DFT results

According to RPBE on rescaled r²SCAN geometries, a freestanding [100]-oriented nanowire, 2.03 nm in diameter, of TiSi<sub>2</sub> in Fddd, orthorhombic (a < b < c setting, 111 atoms per wire unit cell, composition Ti<sub>37</sub>Si<sub>74</sub>) (remark: not checked against measurements) has a per-atom excess energy E<sub>exc</sub> vs. bulk (0 K) of 0.303 eV/atom and an excess energy normalized by the nominal surface area at 0 K of 1.73 J/m².
According to rev-vdW-DF2, SiH<sub>4</sub> adsorbed on Si-terminated TaSi<sub>2</sub>(10-12) precovered with 6.5 I per nm² (lateral cell area: 1.53 nm²) (remark: this method missed its lab check on clean surfaces; the surface itself rearranges; an adsorbed state may be short-lived; the search may have missed a lower arrangement of the layer) has a binding energy to the surface (negative if bound) of -0.22 eV.